{"formula": "P substituting for Si close to the interface of SiO₂ with the polar 4H-SiC surfaces", "case": "2.3 Å into the amorphous SiO2 from interface 2, the C face, (000-1), of 4H-SiC against SiO2, at a site bonded to 1 C + 3 O", "xc": "r²SCAN", "remark": "one site in one model; its depth differs with its charge; the same calculation in HSE06 missed its lab check", "effective electron correlation energy, U_eff, of the defect in charge state 0 [eV]": -1.67}